Task: estimate the PBEsol result for neutral Ge on the Si site (GeSi) (site 1 of 2) in GeSi<sub>3</sub>O<sub>8</sub> in C2, No. 5 (24-atom cell, from the pure elements) (remark: doubtful: it includes the strain energy of another functional's geometry).
Answer: energy of formation 3.60 eV